Computed values

formula & symmetry & case & method & remark & result \\
\hline
orthorhombic Ba4SSe3 & Pmmm & Br replacing S, 1 out of 4 & r2SCAN & - & lattice parameter a 4.670 Å; cell parameter along the b axis 6.604 Å; unit cell dimension c 9.328 Å; average distance from the dopant site to its 6 nearest neighbors 3.421 Å; volume change per atom 0.403 % \\
tetragonal GaCu2BaS4 & I-42m & (100) surface, t_film = 15.8 Å & PBEsol & doubtful: the cell's symmetry or starting geometry may have kept it from a lower structure & workfunction 5.25 eV \\
cubic ZnCuRhHf & F-43m & (110) surface, t_film = 6.6 Å & r2SCAN & - & γ_surf 1.70 J/m^2 \\
orthorhombic scandium digermanide & Cmcm & (100) surface, t_film = 5.8 Å & BEEF-vdW & - & electronic DOS in a window of about ±0.2 eV centered on the Fermi energy 0.802 states/eV per atom \\